Calculated properties

When MgHf2C [P63/mmc] is calculated with MACE-MPA-0 (machine-learned potential), the modulus of rigidity (Hill average) is 36.66 GPa, the Young's modulus (Voigt–Reuss–Hill average) is 95.82 GPa, the elastic stiffness constant C11 is 169.3 GPa, the elastic stiffness constant C12 is 94.70 GPa, the elastic stiffness constant C13 is 34.16 GPa and the elastic stiffness constant C33 is 115.9 GPa.
We ran DFT (r2SCAN) on BaLi4Pt2 [I4/mmm, tetragonal] and found that its computed band gap Eg is 0.00 eV.
We ran DFT (r2SCAN) on AsBa2PSc2 [Imma, orthorhombic] and found that its average DOS within approximately ±0.4 eV of the Fermi level is 0.878 states/eV per atom.
When NaZrS2 [R-3m] is calculated with DFT-LDA, the average DOS within approximately ±0.2 eV of the Fermi level is 0.410 states/eV per atom and the mean carrier speed at the Fermi energy is 5.012 10⁵ m/s.